Simulation summary

crystal, symmetry, case, method, volume [Å^3/atom]
NbSi₃CGe₃, "R3m, No. 160", -, PET-OMat-S (machine-learned potential), 18.7
Fe₂Co, "Fmmm, No. 69", (001)-plane biaxial strain: -1%, MEAM (force field), 11.4